Computed values

Formula  Symmetry  Theory  Remark  Top optical phonon [cm⁻¹]
Al₄Au₃Ru  P4/mmm  LDA  without LO-TO splitting  317
AuTi₄  Fmmm  PET-OMat-S (machine-learned potential)  without LO-TO splitting  263
ZnMn₃  R3̄m  PET-OMat-S (machine-learned potential)  without LO-TO splitting  229
SnF₄  C2/c  rVV10  without LO-TO splitting  501
Zn₃Fe₂Mn  Cmmm  PET-OMat-S (machine-learned potential)  without LO-TO splitting  256
SnPbMgTe₃  P3m1  BEEF-vdW  without LO-TO splitting  189
Al₃PtCo₂  P3m1  EAM (force field)  doubtful: it relaxed to a cell whose proportions differ from the given one's by over 8%; without LO-TO splitting  299
Ru₂BiScO₆  C2/m  MACE-MPA-0 (machine-learned potential)  without LO-TO splitting  837